formula; space group; method; remark; formation enthalpy [eV per atom]
TaW2Ti; Imm2; AM05; -; -0.07
SrMgAg; I4/mmm; r²SCAN; -; -0.21
Pt7Cu; Fm-3m; PET-OMat-S (machine-learned potential); -; -0.07
MgPbHgSnTe4; P2/m; PET-MAD-S 1.6 (machine-learned potential); -; -0.44
BaAg2SnO4; I222; r²SCAN; -; -1.43
PtAg5; P-6m2; rVV10; -; -0.01
AuIn2Pd2Sb; R-3m; HSE; doubtful: it includes the strain energy of another functional's geometry; -0.45
Rb4HClBr2; P2/m; r²SCAN+rVV10; -; -1.70
In3Ga3Sb2As4; Cm; HSE; -; -0.31
CdCN2; I-42d; r²SCAN; -; 0.01
Ni2GaAl; P4/mmm; GGA-PBEsol; -; -0.56
Mg3CdZn2O6; P3m1; TM; doubtful: it includes the strain energy of another functional's geometry; -1.97
Ge13C; I-4m2; AM05; doubtful: it includes the strain energy of another functional's geometry; 0.21
IrPdGe4; P4/mmm; MACE-MPA-0 (machine-learned potential); -; -0.22
TaSi4C5; P3m1; HSE; doubtful: it includes the strain energy of another functional's geometry; -0.13
Ba2SnTe3; P-3m1; DFT-LDA; doubtful: it includes the strain energy of another functional's geometry; -1.23